Calculated properties

Calculations on BeAg₂GeS₄ in I4̄ with DD-r²SCANH yield a theoretical widest gap near the Fermi level of 2.993 eV and a theoretical gap between filled and empty levels of 2.993 eV.
Calculations on the (100) surface of CaCu2O3 in Pmmn (8.1 Å film) with HSE06 yield a theoretical smallest direct gap of 0.929 eV.
Calculations on a neutral vacant cobalt site (VCo) (site 2 of 3) in lanthanum cobalt ruthenium germanide La$_{2}$Co$_{3}$RuGe$_{4}$ in P$\bar{4}$m2 (30-atom cell) with r2SCAN yield a mean outward shift of the defect site's first shell of neighbours of -0.102 Å and a largest shift of a host atom of 0.118 Å.
With vdW-DF-C09, we obtain for a neutral vacant selenium site (VSe) (site 1 of 3) in a sheet of HfZrSSe$_{3}$ (48-atom cell) (remark: doubtful: the moment doesn't fit the electron count, so bands are partly filled on this k-mesh) a theoretical widest gap near the Fermi level of 0.965 eV and a theoretical gap between filled and empty levels of 0.000 eV.
Calculations on InGa$_{3}$TeSe$_{2}$S in Pm with rev-vdW-DF2 yield a hole mass (harmonic mean over directions) of 0.177 m_e and an energy of mixing from Ga4TeSe2S and In4TeSe2S in the P2/m structure of 17.82 meV/atom.
Calculations on Hf$_{3}$NbC$_{2}$Si$_{2}$ in P3m1 with r2SCAN yield a theoretical band gap of 0.00 eV.
With PBEsol, we obtain for a neutral O vacancy (10-fold site) in CaPuO4 in R-3m (24-atom cell) a mean outward shift of the defect site's first shell of neighbours of -0.105 Å and a largest shift of a host atom of 0.400 Å.
Calculations on Mn$_{3}$Fe$_{3}$Co$_{2}$Ni$_{2}$ intermetallic in P4mm with PBEsol (remark: doubtful) yield a density of states within about 0.4 eV of the Fermi level of 1.341 states/eV per atom, a spin polarisation near the Fermi level of 11.31 % and a largest spin moment on one atom of 2.222 μB.
With optB88-vdW, we obtain for neutral interstitial oxygen (O$_{\mathrm{i}}$) in Re$_{2}$SeTe$_{3}$ in P$\bar{1}$ (36-atom cell, from the pure elements) (remark: doubtful: it includes the strain energy of another functional's geometry) a defect formation energy of -0.71 eV.
Calculations on a sheet of InSeF in C2/m (2 layers) with BEEF-vdW yield an electron affinity of 4.68 eV.
With LDA, we obtain for nitrogen substituting for carbon (NC) (site 2 of 4) in niobium tungsten carbide Nb$_{2}$W$_{5}$C$_{7}$ in P$\bar{6}$m2 (14.3% N) a density of states within about 0.4 eV of the Fermi level of 0.266 states/eV per atom.
With PBEsol, we obtain for Co$_{4}$NiPd$_{3}$ intermetallic in P$\bar{6}$m2 a density of states within about 0.4 eV of the Fermi level of 1.106 states/eV per atom, a spin polarisation near the Fermi level of -71.08 %, a largest spin moment on one atom of 1.836 μB, an orbital moment of the most magnetic element of 0.080 μB and an energy of mixing from CoNi and CoPd in the P-6m2 structure of 13.66 meV/atom.
Calculations on the (001) facet of thallium mercury bromide Tl$_{2}$HgBr$_{4}$ in C2/m (14.8 Å film) with PET-MAD-S 1.6 (machine-learned potential) yield a surface energy of 0.08 J/m².
With B3PW91, we obtain for Hg$_{3}$ZrSe$_{2}$Cl$_{6}$ in P2$_{1}$/c a theoretical widest gap near the Fermi level of 3.969 eV and a theoretical gap between filled and empty levels of 3.969 eV.
Calculations on neutral interstitial nitrogen (N$_{\mathrm{i}}$) in hafnium chromium aluminum carbide Hf$_{3}$CrAl$_{2}$C$_{2}$ in P3m1 (32-atom cell) with r²SCAN+rVV10 yield a density of states within about 0.4 eV of the Fermi level of 0.351 states/eV per atom, a spin polarisation near the Fermi level of 10.04 %, a net spin moment of the cell of 7.035 μB and a largest spin moment on one atom of 2.005 μB.
With rev-vdW-DF2, we obtain for the (010) facet of SrRh$_{2}$Bi$_{2}$ intermetallic in P2$_{1}$/m (9.5 Å film) a density of states within about 0.2 eV of the Fermi level of 0.756 states/eV per atom.